Calculated properties

Q: What does r²SCAN give for Lu5Pt3 in P63/mcm?
A: The ε″ (interband, 0.5 eV) is 70, the ε″ (interband, 0.75 eV) is 50, the ε″ (interband, 1 eV) is 40, the ε″ (interband, 1.25 eV) is 34, the ε″ (interband, 1.5 eV) is 27 and the ε″ (interband, 2 eV) is 19.

Q: What does r²SCAN give for YMg2Zn in Cmcm?
A: The ε″ (interband, 3 eV) is 5.1 and the ε″ (interband, 5 eV) is 6.0.

Q: What does r²SCAN give for Mg15Zn in P-6m2?
A: The ε″ (interband, 0.5 eV) is 76, the ε″ (interband, 0.75 eV) is 108, the ε″ (interband, 1 eV) is 110, the ε″ (interband, 1.25 eV) is 52, the ε″ (interband, 1.5 eV) is 25 and the ε″ (interband, 2 eV) is 8.4.

Task: estimate the r²SCAN result for LaPd6Au6 in Immm.
Answer: ε″ (interband, 0.5 eV) 97, ε″ (interband, 0.75 eV) 49, ε″ (interband, 1 eV) 30, ε″ (interband, 1.25 eV) 24, ε″ (interband, 1.5 eV) 19 and ε″ (interband, 2 eV) 16

Task: estimate the r²SCAN result for Mg₂Ga₂Al₃ in C2/m, no. 12.
Answer: ε″ (interband, 3 eV) 15 and ε″ (interband, 5 eV) 2.5

Q: What does r²SCAN give for TiNiP in P6̄2m, no. 189?
A: The ε″ (interband, 3 eV) is 17 and the ε″ (interband, 5 eV) is 8.5.

Q: What does r²SCAN give for SrPdZn₃ in Cmcm, no. 63?
A: The ε″ (interband, 0.5 eV) is 85, the ε″ (interband, 0.75 eV) is 50, the ε″ (interband, 1 eV) is 36, the ε″ (interband, 1.25 eV) is 32, the ε″ (interband, 1.5 eV) is 27 and the ε″ (interband, 2 eV) is 13.

Task: estimate the r²SCAN result for Hf₂CuAl₃ in P6₃/mmc, no. 194.
Answer: ε″ (interband, 3 eV) 16 and ε″ (interband, 5 eV) 11

Task: estimate the r²SCAN result for Mg3Au2In in P4/mmm.
Answer: ε″ (interband, 0.5 eV) 71, ε″ (interband, 0.75 eV) 67, ε″ (interband, 1 eV) 54, ε″ (interband, 1.25 eV) 35, ε″ (interband, 1.5 eV) 21 and ε″ (interband, 2 eV) 7.8

Q: What does r²SCAN give for Ca₂Pt₃Cu in P6₃/mmc, no. 194?
A: The ε″ (interband, 0.5 eV) is 49, the ε″ (interband, 0.75 eV) is 36, the ε″ (interband, 1 eV) is 32, the ε″ (interband, 1.25 eV) is 24, the ε″ (interband, 1.5 eV) is 20 and the ε″ (interband, 2 eV) is 18.

Task: estimate the r²SCAN result for SrLa₂Ga₄ in Immm, no. 71.
Answer: ε″ (interband, 0.5 eV) 40, ε″ (interband, 0.75 eV) 37, ε″ (interband, 1 eV) 28, ε″ (interband, 1.25 eV) 23, ε″ (interband, 1.5 eV) 19 and ε″ (interband, 2 eV) 19

Task: estimate the r²SCAN result for Mg8IrPt2 in C2/m.
Answer: ε″ (interband, 0.5 eV) 79, ε″ (interband, 0.75 eV) 41, ε″ (interband, 1 eV) 36, ε″ (interband, 1.25 eV) 33, ε″ (interband, 1.5 eV) 22 and ε″ (interband, 2 eV) 12

Q: What does r²SCAN give for SrZn₂GaSi in I4mm, no. 107?
A: The ε″ (interband, 0.5 eV) is 21, the ε″ (interband, 0.75 eV) is 16, the ε″ (interband, 1 eV) is 10, the ε″ (interband, 1.25 eV) is 12, the ε″ (interband, 1.5 eV) is 18 and the ε″ (interband, 2 eV) is 19.

Task: estimate the r²SCAN result for CuMn₂S₄ in Fd3̄m, no. 227.
Answer: ε″ (interband, 3 eV) 8.6 and ε″ (interband, 5 eV) 4.8

Task: estimate the r²SCAN result for CaLaPtCu in Amm2, no. 38.
Answer: ε″ (interband, 0.5 eV) 64, ε″ (interband, 0.75 eV) 49, ε″ (interband, 1 eV) 32, ε″ (interband, 1.25 eV) 22, ε″ (interband, 1.5 eV) 16 and ε″ (interband, 2 eV) 12

Task: estimate the r²SCAN result for NbNiZn₂ in P4/mmm, no. 123.
Answer: ε″ (interband, 3 eV) 16 and ε″ (interband, 5 eV) 8.5

Task: estimate the r²SCAN result for V₂Ni₅Rh₂ in P1̄, no. 2.
Answer: ε″ (interband, 3 eV) 18 and ε″ (interband, 5 eV) 6.8

Q: What does r2SCAN+rVV10 give for Sr₂Pd₂Sb₃ in Cmcm, no. 63?
A: The ε″ (interband, 3 eV) is 8.6 and the ε″ (interband, 5 eV) is 6.7.

Q: What does r2SCAN+rVV10 give for In₄As₃S in I4̄2m, no. 121?
A: The ε″ (interband, 0.5 eV) is 11, the ε″ (interband, 0.75 eV) is 2.5, the ε″ (interband, 1 eV) is 1.2, the ε″ (interband, 1.25 eV) is 0.78, the ε″ (interband, 1.5 eV) is 0.38 and the ε″ (interband, 2 eV) is 0.35.

Q: What does r²SCAN give for V₂Ni₉As in P4/mmm, no. 123?
A: The ε″ (interband, 0.5 eV) is 70, the ε″ (interband, 0.75 eV) is 56, the ε″ (interband, 1 eV) is 60, the ε″ (interband, 1.25 eV) is 49, the ε″ (interband, 1.5 eV) is 50 and the ε″ (interband, 2 eV) is 39.

Task: estimate the r2SCAN+rVV10 result for BaAuSb in I4₁md, no. 109.
Answer: ε″ (interband, 0.5 eV) 4.2, ε″ (interband, 0.75 eV) 4.6, ε″ (interband, 1 eV) 6.0, ε″ (interband, 1.25 eV) 12, ε″ (interband, 1.5 eV) 14 and ε″ (interband, 2 eV) 22

Task: estimate the r²SCAN result for LaCoAl₄ in Pmma, no. 51.
Answer: ε″ (interband, 3 eV) 19 and ε″ (interband, 5 eV) 8.3

Q: What does r²SCAN give for Zr₆CP₂ in C2/m, no. 12?
A: The ε″ (interband, 0.5 eV) is 52, the ε″ (interband, 0.75 eV) is 32, the ε″ (interband, 1 eV) is 24, the ε″ (interband, 1.25 eV) is 24, the ε″ (interband, 1.5 eV) is 23 and the ε″ (interband, 2 eV) is 19.

Task: estimate the r²SCAN result for Sr₂Cu₄SnGe₃ in P4̄m2, no. 115.
Answer: ε″ (interband, 3 eV) 11 and ε″ (interband, 5 eV) 7.3

Task: estimate the r²SCAN result for Sc₂Pd₂Si in C2/c, no. 15.
Answer: ε″ (interband, 3 eV) 10 and ε″ (interband, 5 eV) 9.1

Task: estimate the r²SCAN result for Ag₅Al₄ in C2/m, no. 12.
Answer: ε″ (interband, 0.5 eV) 73, ε″ (interband, 0.75 eV) 55, ε″ (interband, 1 eV) 38, ε″ (interband, 1.25 eV) 33, ε″ (interband, 1.5 eV) 30 and ε″ (interband, 2 eV) 20

Q: What does r²SCAN give for Sc2Pd in P-62m?
A: The ε″ (interband, 3 eV) is 9.7 and the ε″ (interband, 5 eV) is 8.3.

Q: What does r²SCAN give for V₂W₂Mo₃ in C2/m, no. 12?
A: The ε″ (interband, 3 eV) is 21 and the ε″ (interband, 5 eV) is 20.

Q: What does r²SCAN give for SrCu2Au4 in I4/mmm?
A: The ε″ (interband, 0.5 eV) is 22, the ε″ (interband, 0.75 eV) is 26, the ε″ (interband, 1 eV) is 39, the ε″ (interband, 1.25 eV) is 31, the ε″ (interband, 1.5 eV) is 33 and the ε″ (interband, 2 eV) is 12.

Task: estimate the r²SCAN result for Ti3SbN in Cmcm.
Answer: ε″ (interband, 3 eV) 12 and ε″ (interband, 5 eV) 11

Task: estimate the r²SCAN result for Y₂Pd₄P₃ in I4̄m2, no. 119.
Answer: ε″ (interband, 3 eV) 12 and ε″ (interband, 5 eV) 6.9

Q: What does r²SCAN give for Pt₃Ag₃Au in P6₃/m, no. 176?
A: The ε″ (interband, 0.5 eV) is 97, the ε″ (interband, 0.75 eV) is 68, the ε″ (interband, 1 eV) is 48, the ε″ (interband, 1.25 eV) is 37, the ε″ (interband, 1.5 eV) is 27 and the ε″ (interband, 2 eV) is 17.